DFT results

PBEsol predicts that the band of the antisymmetric C-H stretch of CH3 bonded to N (the lower in wavenumber of 2 such; 3 modes per cell) at the reacting site after the step O-Hf(C5H5)(NMe2)2* → O-HfH(C5H5)(NMe2)* + MeN=CH2 (earlier: HfCp(NMe2)3 binds at O-H and loses NMe2 as HNMe2) on hydroxylated α-cristobalite SiO2(101) (single silanols, 4.9 OH/nm²) (1.6 nm² supercell) (remark: such values missed their lab check in r2SCAN+rVV10; the product may have lower forms) has an intensity-weighted average harmonic wavenumber of 2947 cm⁻¹.
DD-PBE0 on HSE06 geometries predicts that the indium vacancy in GaInO4Zn (space group P2/m) (Ga and Zn ordered in rows, charge 0, spin 1/2, on the In site with 6 O at a mean 2.19 Å, about C1 symmetry, nucleus: Ga with 4 O at 1.80 to 1.97 Å, 2.31 Å from the atom with the most spin) (remark: the state is in doubt; the isotropic part lacks core polarization) has an isotropic hyperfine parameter a(⁶⁹Ga) of -13.9 MHz and a ⁶⁹Ga anisotropic hyperfine parameter b (A∥ = a + 2b) of 0.70 MHz.